Calculated properties

| crystal | symmetry | system | functional | calculated widest DOS gap near the Fermi level E_F [eV] | calculated highest occupied to lowest unoccupied eigenvalue gap [eV] |
|---|---|---|---|---|---|
| dolomite-type MgCdC2O6 | R-3 | Al at the C position, 1 in every 8 substituted | LDA | 3.074 | 0.000 |